With DFT-HSE06, we obtain for C8H10N4O5 (P-1, No. 2) a calculated direct gap E_g^dir of 4.14 eV and a calculated band gap with SOC of 4.14 eV. Calculations on Sb3NS3 (P63/m) with DFT-HSE06 yield a calculated direct gap E_g^dir of 1.32 eV, a calculated band gap with SOC of 1.25 eV and a calculated E_g^dir (with SOC) of 1.29 eV. With DFT-HSE06, we obtain for AlScBa2Se5 (Cmc21, No. 36) a calculated direct gap E_g^dir of 2.57 eV, a calculated band gap with SOC of 2.26 eV and a calculated E_g^dir (with SOC) of 2.44 eV. Calculations on vanadium(III) orthophosphate (Pnma, No. 62) with DFT-HSE06 yield a calculated direct gap E_g^dir of 3.17 eV. With DFT-HSE06, we obtain for SbNH3F6 (C2/c) a calculated direct gap E_g^dir of 7.52 eV, a calculated band gap with SOC of 7.48 eV and a calculated E_g^dir (with SOC) of 7.53 eV. With DFT-HSE06, we obtain for MoAm6O12 (R-3, No. 148) a calculated direct gap E_g^dir of 1.19 eV. Calculations on La3NaSiS7 (P63, No. 173) with DFT-HSE06 yield a calculated direct gap E_g^dir of 3.10 eV and a calculated band gap with SOC of 2.89 eV. Calculations on C17H17BrN2 (P-1, No. 2) with DFT-HSE06 yield a calculated direct gap E_g^dir of 4.32 eV and a calculated band gap with SOC of 4.24 eV. Calculations on AmSc2Ra3O9 (P-3m1, No. 164) with DFT-HSE06 yield a calculated direct gap E_g^dir of 1.66 eV. Calculations on K2FrAt3 (P-3m1, No. 164) with DFT-HSE06 yield a calculated direct gap E_g^dir of 3.77 eV, a calculated band gap with SOC of 2.85 eV and a calculated E_g^dir (with SOC) of 2.85 eV. Calculations on Dy2LaRb3Te6 (C2/m, No. 12) with DFT-HSE06 (remark: 4f levels left out) yield a calculated direct gap E_g^dir of 2.60 eV. Calculations on CaAg3Li4F12 (Im-3, No. 204) with DFT-HSE06 yield a calculated direct gap E_g^dir of 3.68 eV. Calculations on Cs2KTaPo4 (I-42m) with r²SCAN+rVV10 yield a calculated direct gap E_g^dir of 1.37 eV, a calculated band gap with SOC of 0.94 eV and a calculated E_g^dir (with SOC) of 0.94 eV. Calculations on C20H14F4O4 (P-1, No. 2) with DFT-HSE06 yield a calculated direct gap E_g^dir of 3.42 eV and a calculated band gap with SOC of 3.42 eV. Calculations on Mg5ZnN4 (Pmmn) with DFT-HSE06 yield a calculated direct gap E_g^dir of 2.13 eV and a calculated band gap with SOC of 2.05 eV. Calculations on C6H17AsN2O5 (P-1, No. 2) with r²SCAN+rVV10 yield a calculated direct gap E_g^dir of 4.48 eV. With DFT-HSE06, we obtain for TaScN2 (P63/mmc, No. 194) a calculated direct gap E_g^dir of 0.33 eV, a calculated band gap with SOC of 0.16 eV and a calculated E_g^dir (with SOC) of 0.17 eV. With DFT-HSE06, we obtain for RbAgAl2Br8 (P-3) a calculated direct gap E_g^dir of 4.55 eV and a calculated band gap with SOC of 4.43 eV. With DFT-HSE06, we obtain for Al2BiLaO6 (Imm2, No. 44) a calculated direct gap E_g^dir of 4.92 eV, a calculated band gap with SOC of 4.18 eV and a calculated E_g^dir (with SOC) of 4.38 eV. With DFT-r2SCAN, we obtain for LiNa2CsH4 (Cmcm, No. 63) a calculated direct gap E_g^dir of 3.67 eV. Calculations on Ag3Ru(NH3)6(CN)6·2H2O (P-1, No. 2) with DFT-HSE06 yield a calculated direct gap E_g^dir of 2.37 eV. With DFT-HSE06, we obtain for Rh2NiF12 (P-1, No. 2) a calculated direct gap E_g^dir of 1.98 eV. With DFT-HSE06, we obtain for bismuth nickel manganese oxide (R3, No. 146) a calculated direct gap E_g^dir of 2.34 eV and a calculated band gap with SOC of 2.11 eV. Calculations on Mn2AgNaCl6 (R3, No. 146) with DFT-HSE06 yield a calculated direct gap E_g^dir of 4.87 eV.